First-principles data

Crystal & System & Theory & Remark & Core-level Rh 3d5/2 binding energy (from the Fermi level, calibrated to one measured line) [eV] & Core-level Rh 3d5/2 binding-energy shift (relative to the substrate's own line) [eV] \\
\hline
adsorbate-free Rh (111) facet & surface Rh atom (bonded to 9 Rh, and to Si and Br of the adsorbate; 0.2 Å above the adsorbate-free surface's top heavy atom) beside reacted SiBr4 (split into BrSi (on Rh) and 3 × Br (on Rh)), coverage 1.01 per nm² & RPBE ΔSCF on r2SCAN+rVV10 geometries & its lab check passed, but had no case like this; other products may be lower & 306.95 & -0.27 \\